First-principles data

FeVO3 (space group R32) (start: HSE06) was studied in DFT (HSE06), where its HSE06 generalized Kohn–Sham gap underlying the G₀W₀ calculation equals 1.33 eV.
Ag2 C1 F6 Mn1 O2 (space group #2) (start: HSE06) was studied in DFT (HSE06), where its HSE06 generalized Kohn–Sham gap underlying the G₀W₀ calculation equals 3.59 eV.
Ni4 O8 Zn1 (space group #166) was studied in DFT (HSE06), where its HSE06 generalized Kohn–Sham gap underlying the G₀W₀ calculation equals 1.50 eV.
Ge2 S6 V3 (space group #148) (start: HSE06) was studied in DFT (HSE06), where its HSE06 generalized Kohn–Sham gap underlying the G₀W₀ calculation equals 2.37 eV.
Within DFT (HSE06), As2 Cu2 Mn1 O8 Zn1 (space group #12) (start: HSE06) is found to have a HSE06 generalized Kohn–Sham gap underlying the G₀W₀ calculation of 1.63 eV.
Hg1 Ni3 O4 (space group #164) (start: HSE06) was studied in DFT (HSE06), where its HSE06 generalized Kohn–Sham gap underlying the G₀W₀ calculation equals 1.46 eV.
Li3Cu3Ni2O8 (space group R-3m) (start: HSE06) was studied in DFT (HSE06), where its HSE06 generalized Kohn–Sham gap underlying the G₀W₀ calculation equals 1.85 eV.
Within DFT (HSE06), dimolybdenum trioxide (space group #167) is found to have a HSE06 generalized Kohn–Sham gap underlying the G₀W₀ calculation of 2.80 eV.
Ag2 Cu1 F2 O4 S1 (space group #8) (start: HSE06) was studied in DFT (HSE06), where its HSE06 generalized Kohn–Sham gap underlying the G₀W₀ calculation equals 3.49 eV.
Li4 Nb1 O5 (space group #2) (start: HSE06) was studied in DFT (HSE06), where its HSE06 generalized Kohn–Sham gap underlying the G₀W₀ calculation equals 1.91 eV.
Within DFT (HSE06), Ca1 F6 Mn2 (space group #164) (start: HSE06) is found to have a HSE06 generalized Kohn–Sham gap underlying the G₀W₀ calculation of 5.75 eV.
Within DFT (HSE06), Hg1 Ni1 O2 (space group #166) (start: HSE06) is found to have a HSE06 generalized Kohn–Sham gap underlying the G₀W₀ calculation of 2.14 eV.
Ag2 C1 F6 O2 Ru1 (space group #2) (start: HSE06) was studied in DFT (HSE06), where its HSE06 generalized Kohn–Sham gap underlying the G₀W₀ calculation equals 2.34 eV.